Crystal & Space group & Theory & Result \\
\hline
CuCs4Ge2O7 & No. 2 & r2SCAN & hole effective mass along the a axis 26 m_0 \\
Cu7GaSi2 & I4/mmm & r2SCAN & C_abs/V of a small sphere in water (400–700 nm) 32 μm²/μm³; C_abs/V of a small sphere in water (700–1350 nm) 1.4 μm²/μm³ \\
Zn5Mg7La & No. 44 & r2SCAN & cell volume per atom 19.5 Å3/atom \\
Pd2Ba2Ge & No. 43 & r2SCAN & formation energy -0.71 eV per atom \\